monoclinic C4H8Cl2NpO3 [C2/c, No. 15] by r2SCAN+rVV10 -> rms displacement u_rms of C along [100] at T = 298 K 0.176 Å, b-axis RMS displacement of C at 298 K 0.155 Å, u_rms,∥c(C, 298 K) 0.210 Å, rms displacement u_rms of O along [100] at T = 298 K 0.150 Å, b-axis RMS displacement of O at 298 K 0.172 Å, u_rms,∥c(O, 298 K) 0.164 Å
tetragonal AlMg30CuO32 [P4/mmm, No. 123] by r²SCAN -> copper phonon band centre 115 cm^-1, magnesium phonon band centre 351 cm^-1, aluminum phonon band centre 399 cm^-1, oxygen phonon band centre 449 cm^-1